Compound  Symmetry  System  Method  Remark  Result
non-crystalline In-Zn oxide of metal composition In:Zn = 5:1  -  O atom (bonded to 4 In; 3.91 Å from the defect) at interstitial H (charge -1; as a hydroxyl; nearest metals In at 2.5 Å, In at 2.5 Å, In at 2.6 Å, In at 2.9 Å and In at 2.9 Å)  LAK on r2SCAN geometries  such values missed their lab check; a learned potential made the glass; the structure isn't a minimum in HSE06; it may ionize in a larger cell; metals trap two of the electrons, and in HSE06 such forms are almost never as stable as charge +1; includes a lasting rearrangement of the glass  ¹⁷O quadrupole coupling constant (C_Q) 2.26 MHz
monoclinic HfO2  P21/c  La on Hf's site next to Si on Hf's site, charge 0, spin 1/2, about C1 symmetry, nucleus: O with 1 Si at 1.74 Å, 1 Hf at 2.26 Å and 1 La at 2.60 Å, 2.1 Å from the atom with the most spin  DD-PBE0 on HSE06 geometries  a lower, rearranged state exists  isotropic hyperfine interaction with the oxygen-17 nucleus -74.7 MHz; uniaxial hyperfine constant b of the oxygen-17 nucleus (A∥ = a + 2b) -68.7 MHz; electric quadrupole interaction constant eQV_zz/h of O-17 7.21 MHz; ∫(ρ↑ − ρ↓) dV over the atom's Voronoi cell 0.415 electrons